Calculated properties

With PBEsol on r2SCAN geometries, we obtain for Mn migration by the vacancy mechanism in OsAl (space group Pm-3m) (on Al's site, paired with a vacancy of Al) (remark: not checked against measurements; activation energies built on it missed their lab check) a barrier to long-range 3D migration of 4.85 eV and an energy of the highest solute–vacancy exchange transition state above the lowest-energy solute–vacancy pair of 4.85 eV.
Calculations on diffusion of the pair of substitutional S and a vacancy on Sc sites along the Σ5 (210)[001] symmetric tilt grain boundary in L12 Al3Sc with RPBE (remark: not checked against measurements; a path might leave an antisite behind; may depend on the cell's width; a lower path may exist) yield a migration barrier along [001] of 1.54 eV, a lowest-direction migration energy relative to bulk of -1.16 eV and a migration barrier in the easiest direction minus the bulk's, plus the segregation energy of -2.31 eV.
With PBEsol, we obtain for the Mn–vacancy pair moving on the W sublattice in bcc wolfram (path: the lowest for long-range travel) a migration barrier of 1.57 eV.
Calculations on Pd hopping between interstitial positions in tantalum(IV) carbide (TaC) (space group #225) with optB86b-vdW on r2SCAN geometries (remark: not checked against measurements) yield a barrier to long-range 3D migration of 2.37 eV, a formation energy of the highest transition state for Pd migration, referenced to bulk Pd of 10.74 eV, a ΔE (true interstitial − most stable form, on a host atom's site) of 0.46 eV and a diffusion barrier between interstitial sites, excluding paths that rest on a host atom's site of 1.91 eV.
With PBEsol, we obtain for diffusion of the Mo self-interstitial along the coincidence interface of tetragonal MoSi2(110) with N-terminated wurtzite AlN(000-1) (matched at 4:9 surface cells, rotated by 0.1°, AlN strained by -2.8% and -3.1%) (remark: the same calculation in r2SCAN missed its lab check; an idealized interface; the defect's lowest form includes an antisite, and might come apart) a migration barrier along [-111] of 2.00 eV, a migration barrier in the plane, perpendicular to [-111] of 2.00 eV, a lowest-direction migration energy relative to bulk of 0.77 eV and a migration barrier in the easiest direction minus the bulk's, plus the segregation energy of -6.09 eV.
Calculations on Sn diffusion by exchange with a vacancy in columbium carbide (NbC) (space group #225) (on C's site, paired with a vacancy of C) with r2SCAN (remark: not checked against measurements; activation energies built on it missed their lab check) yield a barrier to long-range 3D migration of 2.80 eV and an energy of the highest solute–vacancy exchange transition state above the lowest-energy solute–vacancy pair of 2.39 eV.
Calculations on Cr hopping between interstitial positions in Al1 N1 Ti2 (space group #194) with r2SCAN (remark: not checked against measurements) yield a barrier to migration parallel to the (001) plane of 0.29 eV, an E_m (3D), upper bound of 5.64 eV and a formation energy of the highest transition state for Cr migration, referenced to bulk Cr of 3.40 eV.
Calculations on Li hopping between interstitial positions in C1 N1 Ti2 (space group #141) (an ordered alloy) with PBEsol on r2SCAN geometries (remark: not checked against measurements) yield a migration energy along [100] of 1.49 eV, a barrier to long-range 3D migration of 1.58 eV and a formation energy of the highest transition state for Li migration, referenced to bulk Li of 5.53 eV.
With HSE06, we obtain for K hopping between interstitial positions in zincblende indium monophosphide (space group #216) (path: the lowest for long-range travel, charge +1) a migration barrier of 1.30 eV.
With r2SCAN, we obtain for Ti diffusion by exchange with a vacancy in Al1 Sc1 (space group #221) (on Al's site, paired with a vacancy of Al) (remark: not checked against measurements; the whole cell distorts, so it may depend on the cell's size; an upper bound; activation energies built on it missed their lab check) a barrier to long-range 3D migration of 2.93 eV and an energy of the highest solute–vacancy exchange transition state above the lowest-energy solute–vacancy pair of 1.98 eV.
With PBEsol on r2SCAN geometries, we obtain for Ir migration by the vacancy mechanism in Pd2Si (space group P-62m) (on Pd's site, paired with a vacancy of Pd) (remark: not checked against measurements; activation energies built on it missed their lab check) a migration energy along [001] of 1.51 eV, an E_m (3D), upper bound of 1.95 eV and an energy of the highest solute–vacancy exchange transition state above the lowest-energy solute–vacancy pair of 1.51 eV.
Calculations on diffusion of the interstitial C along the coincidence interface of C54 TiSi2(001) with Si-terminated 3C-SiC(111) (matched at 3:7 surface cells, rotated by 10.7°, SiC strained by 1.6% and 1%, with a the shortest axis and c the longest) with r2SCAN (remark: this method missed its lab check; an idealized interface) yield a migration barrier along [110] of 1.98 eV, a migration barrier in the plane, perpendicular to [110] of 1.98 eV, a lowest-direction migration energy relative to bulk of 1.00 eV and a migration barrier in the easiest direction minus the bulk's, plus the segregation energy of -0.89 eV.
With optB86b-vdW on r2SCAN geometries, we obtain for Cd diffusion by exchange with a vacancy in molybdenum monophosphide (MoP) (space group #187) (on P's site, paired with a vacancy of P) (remark: not checked against measurements; activation energies built on it missed their lab check) a barrier to migration parallel to the (001) plane of 1.81 eV, an E_m (3D), upper bound of 4.39 eV and an energy of the highest solute–vacancy exchange transition state above the lowest-energy solute–vacancy pair of 1.71 eV.
With RPBE, we obtain for diffusion of the interstitial B in bulk RuAl (remark: the same calculation in r2SCAN missed its lab check) a migration energy of 1.30 eV.
With r2SCAN, we obtain for La diffusion by exchange with a vacancy in zirconium disilicide (ZrSi2) (space group #63) (on Si's site, paired with a vacancy of Si, axes c < a < b) (remark: not checked against measurements; activation energies built on it missed their lab check) a migration energy along [100] of 2.16 eV, an upper bound on E_m for in-plane migration in (010) of 2.25 eV and an E_m (3D), upper bound of 3.78 eV.
Calculations on Mg migration by the interstitial mechanism in IrSi (space group Pnma) (axes b < a < c) with PBEsol on r2SCAN geometries (remark: not checked against measurements) yield a migration energy along [010] of 1.13 eV, a barrier to migration parallel to the (100) plane of 1.67 eV, a barrier to long-range 3D migration of 1.96 eV, a formation energy of the highest transition state for Mg migration, referenced to bulk Mg of 2.98 eV, a ΔE (true interstitial − most stable form, on a host atom's site) of 0.83 eV and a diffusion barrier between interstitial sites, excluding paths that rest on a host atom's site of 0.84 eV.